Computed values

formula; symmetry; functional; result
monoclinic ordered HgMo0.5W0.5O4; C2; CHGNet 0.3.0 (machine-learned potential); "polycrystalline transverse sound velocity 1.645 km s⁻¹; θ_D from the mean sound velocity 224.1 K"
triclinic Zn2Mg2Hg3Se7; P1; DFT-r2SCAN; average electron effective mass 0.10 m_e